DFT results

Mn2HgC in R-3m
functional: DFT-PBEsol
near-Fermi-level density of states (DOS, window half-width ≈ 0.2 eV): 0.381 states/eV per atom
mean Fermi speed: 3.102 10⁵ m/s
spin polarization near the Fermi level: -20.33 %
largest atomic spin magnetic moment: 2.187 μ_B

Fe4PtPd in F-43m, +2% uniaxial strain along [001], other dimensions held
functional: BEEF-vdW
near-Fermi-level density of states (DOS, window half-width ≈ 0.2 eV): 0.733 states/eV per atom
spin polarization near the Fermi level: -7.16 %
largest atomic spin magnetic moment: 2.405 μ_B

SrAg2Pb2 in P4/nmm
functional: DFT (LDA)
remark: doubtful
near-Fermi-level density of states (DOS, window half-width ≈ 0.2 eV): 0.493 states/eV per atom

TiMoReS6 in P3m1, at 1 GPa
functional: hybrid DFT (HSE06)
near-Fermi-level density of states (DOS, window half-width ≈ 0.2 eV): 0.224 states/eV per atom
spin polarization near the Fermi level: 62.70 %
largest atomic spin magnetic moment: 0.424 μ_B

Cu2HgPbSe2Te2 in C2, -3% uniaxial strain along [001]
functional: rMS-RPBEl
near-Fermi-level density of states (DOS, window half-width ≈ 0.2 eV): 0.265 states/eV per atom

Ca2IrGaO6 in C2/m
functional: DFT (r2SCAN)
remark: doubtful: two programs disagree under PBEsol
near-Fermi-level density of states (DOS, window half-width ≈ 0.2 eV): 0.377 states/eV per atom
spin polarization near the Fermi level: -98.38 %

1T-NbSe2 in P-3m1, -2.4% uniaxial strain along [11-20]
functional: DFT (LDA)
near-Fermi-level density of states (DOS, window half-width ≈ 0.2 eV): 0.521 states/eV per atom
mean Fermi speed: 5.397 10⁵ m/s
energy difference ΔE with respect to the unstrained lattice: 5.831 meV/atom
stress along the uniaxial loading direction (positive for tension): -3.781 GPa

CePt in Cmcm
functional: rSCAN
near-Fermi-level density of states (DOS, window half-width ≈ 0.2 eV): 2.975 states/eV per atom
mean Fermi speed: 1.291 10⁵ m/s
spin polarization near the Fermi level: 65.45 %
largest atomic spin magnetic moment: 0.488 μ_B